Relaxed structures from a DFT study of interstitial Mg at the threading mixed (a+c) dislocation in AlN (P63mc)

They can include metastable forms and reference structures, such as a clean host or a free molecule. Learned potentials proposed many of the starting structures, and made any amorphous part.

The defect in the dipole's cell (Al336MgN336, charge +1, net moment 1 μB), relaxed in r2SCAN:
673
Lattice="18.421 -18.8895 1.8583 18.7425 18.8895 -2.6399 0 0 9.9566" pbc="T T T"
N 13.662 11.693 -1.561
N 22.916 11.656 -1.532
Al 27.484 7.239 -1.423
N 16.774 11.721 -1.409
N 19.87 11.691 -1.391
Al 25.944 9.858 -1.273
N 18.57 14.414 -1.173
N 21.609 14.376 -1.246
N 15.54 14.482 -1.186
Al 26.062 4.583 -1.069
Al 24.436 7.211 -1.09
Al 13.55 9.849 -1.11
Al 15.129 7.175 -0.984
Al 22.889 9.872 -0.993
Al 24.481 12.524 -1.009
Al 23.026 4.527 -0.862
Al 18.27 7.204 -0.874
Al 21.372 7.201 -0.911
Al 16.688 9.897 -0.9
Al 19.81 9.888 -0.868
N 20.426 17.104 -0.925
N 17.354 17.157 -0.869
Al 27.888 2.031 -0.803
Al 16.832 4.507 -0.799
Al 19.951 4.518 -0.78
Al 15.246 12.642 -0.823
Al 21.441 12.57 -0.792
Al 24.816 1.872 -0.716
Al 18.359 12.594 -0.734
Al 34.515 1.001 -0.583
Al 31.407 1.224 -0.634
Al 18.662 1.822 -0.596
Al 21.742 1.828 -0.634
Al 17.1 15.335 -0.469
Al 20.145 15.29 -0.519
N 31.868 4.676 -0.314
Al 28.381 -3.312 -0.153
Al 18.948 18.02 -0.21
Al 9.443 0.457 -0.067
Al 33.406 3.704 -0.083
N 7.092 4.412 -0.012
Al 6.563 0.784 0.068
Al 3.512 0.874 0.089
Al 13.171 -3.681 0.225
N 28.962 4.656 0.304
N 8.82 7.077 0.293
Al 5.43 3.539 0.398
N 10.376 9.819 0.424
N 10.372 4.266 0.478
N 27.431 7.257 0.456
N 8.729 -4.666 0.635
Al 8.618 3.43 0.605
N 25.899 9.887 0.611
Al 11.766 -6.373 0.701
Al 30.534 3.919 0.715
Al 7.18 6.196 0.698
N 11.963 7.098 0.662
N 7.183 -7.275 0.792
Al 30.493 -6.327 0.766
N 31.005 -4.466 0.819
N 26.046 4.561 0.811
N 24.412 7.214 0.796
N 13.556 9.847 0.798
Al 29.008 6.413 0.871
N 15.14 7.166 0.93
N 22.858 9.891 0.899
N 24.424 12.566 0.878
Al 10.257 -9.02 0.968
Al 10.281 -3.87 0.999
N 32.703 -1.594 1.043
N 13.673 4.407 0.965
N 23.033 4.514 1.029
Al 10.353 6.11 1.044
N 18.272 7.204 1.03
N 21.365 7.202 0.984
Al 27.472 9.012 1.033
N 16.677 9.914 1.011
N 19.791 9.903 1.031
N 27.939 1.951 1.083
N 16.851 4.489 1.108
N 19.965 4.508 1.12
N 21.395 12.6 1.104
N 15.215 12.659 1.073
Al 8.753 -6.413 1.203
N 5.847 -4.575 1.18
N 24.847 1.836 1.182
Al 11.927 8.934 1.214
N 18.322 12.618 1.17
N 29.559 -0.557 1.31
N 34.521 1.032 1.319
N 31.446 1.33 1.261
N 12.494 1.615 1.326
N 15.593 1.765 1.304
N 18.683 1.804 1.305
N 21.765 1.81 1.265
Al 25.98 6.349 1.292
Al 32.513 -3.435 1.371
N 26.609 -0.814 1.412
Al 27.613 3.744 1.363
Al 13.556 6.244 1.427
Al 24.416 8.986 1.37
Al 13.671 11.642 1.358
N 20.067 15.327 1.377
N 16.985 15.353 1.429
N 7.805 -1.966 1.505
N 17.412 -0.913 1.547
N 20.484 -0.899 1.495
N 23.553 -0.885 1.454
Al 12.152 3.438 1.54
Al 22.928 6.309 1.535
Al 15.109 8.971 1.504
N 4.75 -1.831 1.628
N 11.314 -1.328 1.628
N 14.337 -0.992 1.624
Al 24.602 3.643 1.612
Al 16.724 6.299 1.609
Al 19.843 6.309 1.636
Al 18.242 9.002 1.609
Al 21.346 8.986 1.566
Al 22.932 11.651 1.559
N 22.323 -14.386 1.719
N 19.207 -14.338 1.74
Al 7.405 -3.747 1.738
N 19.205 -3.608 1.722
N 22.28 -3.607 1.678
N 25.373 -3.576 1.685
Al 34.311 -0.788 1.715
Al 15.314 3.58 1.714
Al 21.538 3.616 1.732
Al 16.748 11.71 1.67
Al 19.865 11.678 1.691
N 18.885 18.055 1.686
N 20.91 -6.315 1.841
N 16.152 -3.631 1.844
N 28.523 -3.462 1.761
Al 31.315 -0.546 1.801
N 9.413 0.491 1.794
Al 26.45 1.018 1.823
Al 18.444 3.612 1.766
N 33.382 3.773 1.787
Al 21.587 14.356 1.84
N 16.148 -14.276 1.895
N 20.924 -11.688 1.867
N 24.071 -11.738 1.922
N 19.417 -8.994 1.942
N 22.532 -9.021 1.911
N 17.824 -6.309 1.939
N 24.022 -6.319 1.856
Al 20.258 0.913 1.946
Al 23.345 0.931 1.892
Al 29.589 1.384 1.892
Al 18.518 14.386 1.902
Al 15.338 14.46 1.854
Al 18.862 -17.969 1.99
N 17.828 -11.649 1.968
N 25.676 -9.034 2.03
N 27.145 -6.279 2.007
Al 4.435 -3.64 2.008
N 6.57 0.825 1.958
Al 14.117 0.835 2.003
N 3.527 0.902 1.987
Al 17.179 0.9 1.975
N 16.334 -8.982 2.118
N 13.143 -3.756 2.091
Al 22.053 -1.79 2.132
Al 25.133 -1.744 2.108
Al 28.227 -1.603 2.069
Al 33.041 1.991 2.059
Al 20.399 17.079 2.15
Al 20.734 -15.292 2.231
N 14.764 -11.611 2.239
N 14.768 -6.342 2.17
Al 18.984 -1.798 2.179
Al 11.171 0.525 2.177
Al 17.321 17.129 2.194
Al 17.665 -15.252 2.316
Al 20.764 -4.505 2.337
Al 23.851 -4.493 2.328
Al 15.927 -1.823 2.267
Al 9.49 -1.486 2.338
Al 6.363 -1.011 2.294
N 5.455 3.577 2.306
Al 22.465 -12.617 2.423
N 13.263 -8.975 2.437
Al 17.712 -4.507 2.43
Al 26.976 -4.417 2.378
Al 12.89 -1.968 2.389
Al 3.274 -0.917 2.369
Al 19.367 -12.58 2.453
Al 20.967 -9.904 2.497
Al 24.082 -9.935 2.536
Al 19.382 -7.202 2.501
Al 22.469 -7.213 2.458
N 8.639 3.447 2.499
N 30.409 3.706 2.477
Al 16.313 -12.538 2.641
Al 17.889 -9.881 2.608
Al 25.577 -7.202 2.552
N 11.713 -6.342 2.579
Al 14.705 -4.553 2.639
N 7.213 6.224 2.608
N 11.723 -11.599 2.655
Al 27.207 -9.994 2.74
Al 16.331 -7.205 2.677
N 30.383 -6.389 2.658
Al 30.345 -4.267 2.691
Al 8.2 1.601 2.659
Al 5.122 1.748 2.674
Al 2.045 1.807 2.689
N 28.954 6.366 2.749
N 10.205 -8.995 2.848
Al 28.627 -7.265 2.75
N 10.148 -3.653 2.769
Al 31.957 4.602 2.801
Al 14.834 -9.857 2.869
N 27.425 8.983 2.915
Al 13.293 -12.479 3.028
Al 13.291 -7.211 3
N 10.41 6.128 2.967
N 8.694 -6.357 3.081
Al 11.703 -4.555 3.098
Al 7.098 4.377 3.054
N 11.948 8.974 3.132
N 32.278 -3.423 3.207
N 27.519 3.671 3.228
N 25.928 6.315 3.178
Al 11.786 -9.854 3.255
N 13.577 6.251 3.336
N 24.377 8.969 3.258
N 13.483 11.819 3.272
Al 10.266 -7.248 3.445
N 12.134 3.455 3.432
Al 29.079 4.624 3.419
N 22.887 6.287 3.428
Al 8.793 7.08 3.364
N 15.083 9.034 3.412
N 22.91 11.656 3.447
N 24.54 3.606 3.502
N 16.707 6.307 3.513
N 19.814 6.299 3.535
N 18.226 9.016 3.511
N 21.322 8.984 3.46
Al 10.332 9.898 3.524
N 7.297 -3.658 3.603
N 34.244 -0.775 3.604
N 15.29 3.567 3.62
N 21.491 3.588 3.63
Al 10.409 4.296 3.564
Al 27.483 7.24 3.555
N 19.851 11.694 3.589
N 16.707 11.752 3.579
N 31.296 -0.581 3.68
N 26.4 0.981 3.721
N 18.407 3.594 3.669
Al 11.938 7.127 3.721
Al 25.942 9.858 3.706
N 21.602 14.375 3.731
Al 8.848 -4.623 3.755
N 20.214 0.881 3.845
N 23.297 0.896 3.792
N 29.535 1.305 3.781
N 18.552 14.407 3.8
N 15.409 14.507 3.788
N 18.872 -17.944 3.891
Al 7.231 -7.256 3.892
N 4.353 -3.591 3.897
N 28.169 -1.629 3.948
N 14.089 0.803 3.897
N 17.143 0.869 3.873
N 33.022 2.033 3.941
Al 26.06 4.583 3.908
Al 24.434 7.211 3.888
Al 13.472 9.966 3.858
N 22.01 -1.823 4.032
N 25.091 -1.779 4.008
Al 13.646 4.456 4.025
Al 15.106 7.203 3.995
Al 22.885 9.872 3.986
Al 24.477 12.524 3.97
N 20.75 -15.267 4.133
N 18.94 -1.832 4.077
Al 32.641 -1.704 4.08
N 11.151 0.557 4.051
Al 23.024 4.527 4.115
Al 18.261 7.213 4.104
Al 21.369 7.203 4.067
Al 16.663 9.916 4.076
Al 19.801 9.89 4.111
Al 15.135 12.655 4.149
N 20.421 17.103 4.05
N 17.344 17.163 4.101
N 17.668 -15.226 4.21
N 20.723 -4.532 4.235
N 23.803 -4.523 4.228
N 15.883 -1.863 4.162
N 9.431 -1.375 4.237
N 6.3 -0.954 4.196
Al 27.886 2.028 4.172
Al 16.826 4.516 4.178
Al 19.948 4.521 4.199
Al 18.334 12.593 4.245
Al 21.432 12.569 4.185
N 19.365 -12.563 4.349
N 22.479 -12.594 4.326
Al 5.859 -4.596 4.281
N 17.664 -4.538 4.322
N 26.875 -4.462 4.261
N 12.87 -2.024 4.266
N 3.21 -0.871 4.268
Al 31.404 1.21 4.336
Al 21.74 1.829 4.344
Al 24.815 1.87 4.26
N 20.961 -9.898 4.396
N 24.095 -9.928 4.443
N 19.353 -7.214 4.397
N 22.457 -7.225 4.362
Al 29.546 -0.511 4.423
Al 34.498 0.985 4.379
Al 12.496 1.682 4.396
Al 15.576 1.797 4.38
Al 18.659 1.824 4.382
N 16.294 -12.519 4.527
N 17.866 -9.877 4.499
N 25.589 -7.214 4.465
N 14.64 -4.591 4.522
Al 23.523 -0.859 4.535
Al 26.572 -0.758 4.497
N 8.148 1.671 4.55
Al 17.108 15.342 4.478
Al 20.142 15.289 4.456
Al 17.388 -17.032 4.614
N 16.285 -7.222 4.565
Al 30.227 -6.24 4.583
N 29.904 -4.407 4.581
Al 7.751 -2.04 4.607
Al 17.394 -0.889 4.626
Al 20.459 -0.88 4.574
N 1.996 1.848 4.588
N 5.079 1.798 4.572
N 27.244 -9.975 4.659
N 28.651 -7.237 4.657
Al 28.316 -3.373 4.736
Al 4.719 -1.862 4.707
Al 11.287 -1.208 4.725
Al 14.323 -0.949 4.701
N 31.873 4.678 4.665
Al 19.245 -14.369 4.823
Al 22.345 -14.413 4.795
N 14.793 -9.867 4.754
Al 19.185 -3.592 4.803
Al 22.242 -3.589 4.755
Al 25.303 -3.547 4.764
Al 18.95 18.021 4.766
N 13.246 -12.507 4.905
Al 20.938 -11.699 4.946
N 13.232 -7.24 4.883
Al 20.897 -6.303 4.921
Al 23.99 -6.299 4.937
Al 16.149 -3.606 4.931
Al 9.442 0.459 4.911
Al 33.407 3.698 4.895
Al 16.208 -14.313 4.987
Al 24.065 -11.748 4.993
Al 19.425 -8.992 5.024
Al 22.523 -9.018 4.985
Al 17.827 -6.296 5.024
N 11.616 -4.637 4.964
Al 6.562 0.786 5.047
N 7.099 4.425 4.97
Al 17.863 -11.661 5.056
N 11.738 -9.88 5.136
Al 25.647 -9.029 5.096
Al 27.104 -6.23 5.063
Al 3.51 0.875 5.067
Al 16.36 -8.981 5.207
Al 13.17 -3.681 5.204
Al 14.818 -11.633 5.333
N 10.205 -7.281 5.324
Al 14.789 -6.322 5.265
N 28.965 4.66 5.28
N 8.84 7.12 5.281
Al 5.434 3.544 5.377
N 27.432 7.259 5.434
Al 13.307 -8.987 5.532
N 10.375 4.282 5.46
N 10.427 9.986 5.455
N 8.727 -4.667 5.613
Al 8.623 3.439 5.586
N 11.966 7.138 5.638
N 25.899 9.887 5.59
Al 11.765 -6.374 5.679
Al 30.537 3.919 5.686
Al 7.194 6.217 5.678
Al 11.784 -11.625 5.753
N 7.18 -7.275 5.771
N 26.043 4.567 5.788
Al 29.01 6.416 5.849
N 24.411 7.216 5.774
N 13.533 9.997 5.782
Al 10.256 -9.021 5.946
N 13.671 4.421 5.942
N 15.125 7.199 5.903
N 22.857 9.891 5.877
N 24.425 12.566 5.856
Al 10.279 -3.872 5.977
N 32.689 -1.554 6.021
N 23.029 4.518 6.007
Al 10.363 6.133 6.022
N 18.27 7.209 6.006
N 21.363 7.204 5.962
Al 27.472 9.013 6.011
N 16.683 9.923 5.98
N 19.791 9.904 6.009
N 27.933 1.965 6.058
N 16.845 4.499 6.084
N 19.962 4.51 6.097
N 18.323 12.625 6.147
N 21.396 12.601 6.081
N 15.212 12.689 6.076
Al 8.751 -6.414 6.181
N 5.844 -4.576 6.159
N 31.444 1.346 6.235
N 21.76 1.813 6.243
N 24.835 1.85 6.157
Al 11.953 8.989 6.186
N 29.541 -0.53 6.298
N 34.52 1.053 6.287
N 12.494 1.62 6.303
N 15.591 1.769 6.282
N 18.679 1.807 6.282
Al 27.612 3.755 6.338
Al 25.979 6.352 6.271
Al 24.416 8.987 6.348
N 23.536 -0.878 6.431
N 26.567 -0.764 6.383
Al 13.556 6.262 6.404
N 20.084 15.33 6.351
N 17.038 15.376 6.37
N 17.337 -16.998 6.509
Al 32.691 -3.269 6.522
N 7.804 -1.966 6.484
N 17.41 -0.912 6.525
N 20.478 -0.897 6.473
Al 12.154 3.445 6.517
Al 22.926 6.311 6.513
Al 15.096 9.02 6.461
Al 21.346 8.987 6.544
Al 22.933 11.651 6.536
Al 13.585 11.801 6.48
Mg 29.743 -4.51 6.603
N 28.216 -3.313 6.598
N 4.748 -1.831 6.606
N 11.315 -1.326 6.607
N 14.336 -0.99 6.602
Al 24.598 3.651 6.59
Al 16.717 6.312 6.582
Al 19.841 6.31 6.613
Al 18.241 9.003 6.587
Al 16.751 11.704 6.642
N 22.325 -14.383 6.699
N 19.206 -14.34 6.718
Al 7.404 -3.748 6.716
N 19.199 -3.608 6.701
N 22.261 -3.606 6.657
N 25.308 -3.564 6.669
Al 34.331 -0.748 6.683
Al 15.312 3.585 6.692
Al 18.44 3.616 6.743
Al 21.535 3.619 6.71
Al 19.866 11.679 6.668
N 18.9 18.059 6.663
N 20.927 -11.687 6.846
N 20.917 -6.316 6.822
N 24.045 -6.314 6.846
N 16.15 -3.631 6.823
Al 31.295 -0.51 6.78
N 9.414 0.491 6.772
Al 26.436 1.046 6.8
N 33.382 3.778 6.767
Al 21.598 14.356 6.819
N 16.147 -14.278 6.873
N 24.079 -11.728 6.903
N 17.829 -11.649 6.947
N 19.419 -8.995 6.92
N 22.539 -9.02 6.889
N 17.826 -6.309 6.918
N 6.569 0.825 6.936
Al 20.255 0.915 6.924
Al 23.339 0.937 6.869
Al 29.587 1.418 6.872
Al 15.513 14.431 6.898
Al 18.551 14.39 6.885
Al 18.854 -17.972 6.967
N 25.695 -9.011 7.007
N 27.251 -6.21 7.001
Al 4.432 -3.641 6.985
Al 28.169 -1.55 7.025
Al 14.116 0.838 6.98
N 3.526 0.902 6.964
Al 17.178 0.902 6.953
Al 33.041 1.999 7.039
N 16.335 -8.983 7.096
N 14.769 -6.342 7.148
N 13.143 -3.756 7.069
Al 22.045 -1.788 7.111
Al 25.115 -1.729 7.079
Al 20.41 17.08 7.131
Al 20.735 -15.291 7.209
N 14.766 -11.611 7.217
Al 15.925 -1.822 7.245
Al 18.98 -1.798 7.158
Al 11.172 0.527 7.154
Al 17.349 17.138 7.185
Al 17.663 -15.256 7.292
Al 20.756 -4.506 7.317
Al 23.825 -4.49 7.311
Al 9.491 -1.486 7.315
Al 6.362 -1.012 7.272
Al 3.274 -0.918 7.346
N 5.456 3.578 7.283
Al 19.369 -12.58 7.431
Al 22.471 -12.612 7.402
N 13.264 -8.975 7.415
Al 22.484 -7.213 7.437
Al 17.709 -4.507 7.409
Al 26.908 -4.355 7.368
Al 12.89 -1.967 7.367
N 30.406 3.701 7.45
Al 20.972 -9.903 7.475
Al 24.098 -9.921 7.514
Al 19.386 -7.203 7.479
Al 25.648 -7.178 7.52
N 8.643 3.447 7.479
Al 16.313 -12.539 7.618
N 11.724 -11.597 7.632
Al 17.891 -9.882 7.586
N 11.714 -6.342 7.557
Al 14.704 -4.553 7.618
Al 8.2 1.6 7.636
N 7.219 6.229 7.585
Al 27.245 -9.924 7.717
Al 16.332 -7.206 7.655
N 10.149 -3.653 7.746
Al 5.122 1.748 7.651
Al 2.045 1.808 7.666
N 28.955 6.365 7.728
Al 14.835 -9.856 7.847
N 10.205 -8.995 7.827
Al 31.953 4.603 7.777
Al 28.871 -7.055 7.914
N 30.511 -5.899 7.91
N 10.417 6.127 7.944
N 27.426 8.983 7.893
Al 13.295 -12.479 8.006
Al 13.292 -7.21 7.978
Al 7.098 4.378 8.03
N 8.695 -6.358 8.059
Al 11.704 -4.554 8.076
N 11.993 8.948 8.1
Al 11.787 -9.853 8.233
N 27.52 3.672 8.205
N 25.929 6.315 8.156
N 24.379 8.969 8.236
N 32.414 -3.389 8.328
N 13.588 6.24 8.316
Al 8.798 7.079 8.333
Al 10.267 -7.248 8.423
N 12.135 3.454 8.409
Al 29.08 4.623 8.398
N 22.89 6.286 8.406
N 15.14 8.982 8.369
N 21.328 8.982 8.438
N 24.541 3.607 8.481
Al 10.406 4.29 8.538
N 16.723 6.29 8.486
N 19.821 6.294 8.512
N 18.245 9.002 8.49
Al 10.374 9.86 8.485
N 7.299 -3.659 8.58
N 34.286 -0.747 8.572
N 15.294 3.563 8.599
N 18.412 3.589 8.646
N 21.494 3.587 8.608
Al 8.85 -4.623 8.733
N 31.312 -0.57 8.652
N 26.402 0.989 8.704
Al 11.947 7.106 8.7
N 20.217 0.88 8.824
N 23.3 0.896 8.771
N 29.543 1.315 8.763
N 18.87 -17.943 8.868
Al 7.232 -7.256 8.87
N 4.359 -3.591 8.874
N 28.169 -1.61 8.936
N 14.09 0.802 8.875
N 17.144 0.868 8.852
N 33.03 2.035 8.924
Al 30.916 -4.313 8.966
N 22.017 -1.824 9.012
N 25.102 -1.776 8.985
N 11.151 0.557 9.028
Al 13.649 4.447 9.005
N 20.75 -15.266 9.11
N 15.885 -1.863 9.14
N 18.943 -1.833 9.056
Al 32.71 -1.586 9.132
N 17.669 -15.222 9.187
N 20.734 -4.532 9.215
N 23.834 -4.519 9.214
N 12.871 -2.024 9.244
N 9.432 -1.376 9.215
N 6.303 -0.955 9.173
N 3.217 -0.871 9.245
N 19.367 -12.561 9.326
N 22.482 -12.591 9.304
N 22.473 -7.222 9.338
Al 5.862 -4.597 9.258
N 17.668 -4.538 9.301
N 26.979 -4.431 9.292
N 20.966 -9.896 9.374
N 24.108 -9.92 9.422
N 19.359 -7.213 9.374
N 25.646 -7.202 9.431
Al 29.557 -0.502 9.394
Al 12.496 1.68 9.375
Al 15.577 1.794 9.358
N 16.295 -12.517 9.505
N 17.868 -9.876 9.478
N 16.288 -7.221 9.543
N 14.641 -4.591 9.5
Al 23.529 -0.86 9.514
Al 26.575 -0.751 9.48
N 8.148 1.667 9.526
N 5.08 1.795 9.549
Al 17.39 -17.025 9.591
N 27.268 -9.957 9.625
Al 7.753 -2.041 9.585
Al 17.396 -0.891 9.605
Al 20.463 -0.881 9.553
N 1.999 1.849 9.565
N 14.794 -9.867 9.733
Al 22.257 -3.589 9.736
Al 25.333 -3.538 9.749
Al 4.724 -1.862 9.685
Al 11.287 -1.208 9.703
Al 14.324 -0.95 9.68
Al 19.246 -14.367 9.801
Al 22.346 -14.412 9.772
N 28.862 -7.137 9.847
Al 19.191 -3.592 9.782
N 13.245 -12.507 9.884
Al 20.94 -11.698 9.924
N 13.233 -7.24 9.861
Al 20.905 -6.304 9.897
Al 24.015 -6.302 9.907
N 11.616 -4.636 9.942
Al 16.152 -3.607 9.91
Al 16.208 -14.31 9.966
Al 17.863 -11.66 10.033
Al 24.068 -11.745 9.969
Al 19.428 -8.991 10.002
Al 22.529 -9.017 9.964
Al 17.83 -6.297 10.002
N 11.739 -9.88 10.114
Al 25.663 -9.024 10.074
Al 27.158 -6.237 10.074
Al 16.361 -8.981 10.185
Al 14.79 -6.323 10.243
Al 14.818 -11.632 10.311
N 10.206 -7.281 10.301
Al 13.307 -8.986 10.511
Al 11.783 -11.624 10.732
N 17.346 -16.991 11.488
